Calculated properties

When the reaction Si-H* + La(iPrCp)3 → Si-La(iPrCp)2* + iPrCpH (ligand exchange on a hydrogen-ended surface) on Si(100)-(2×1), with one H on each dimer atom (1.18 nm² cell) is calculated with r2SCAN+rVV10, the change in zero-point energy upon adsorption, before any reaction is 0.00 eV and the ΔZPE (separated reactants → separated products) is 0.07 eV.
When the reaction Zr(NMe2)4 → Zr(NMe2)3* + NMe2* (dissociative adsorption) on clean monoclinic ZrO2 (-111) surface (1.33 nm² supercell) is calculated with r2SCAN+rVV10, the change in zero-point energy upon adsorption, before any reaction is -0.01 eV.